Formula & Symmetry & Functional & Result \\
\hline
monoclinic TiNb4TaC3 & Cm, no. 8 & SevenNet-0 (machine-learned potential) & lowest q = 0 optical phonon frequency ν_opt (minus sign if imaginary) 112.7 1/cm \\
Mn4PtPd2Ni3 & P4mm & LDA & net magnetic moment μ 1.63 μB per atom \\